First-principles data

- MnCl2(10-14) slab, top Mn atom (originally bonded to 5 Cl) carrying 2 THF, 1.58 nm² cell: r2SCAN+rVV10 (remark: a state may be metastable) Mn Bader charge 1.49 e, total Bader charge on the ligands 0.05 e, outward displacement of the Mn atom 0.79 Å, shortest Mn-surface bond distance, d_min 2.46 Å, number of bonds still linking the Mn atom to the surface 3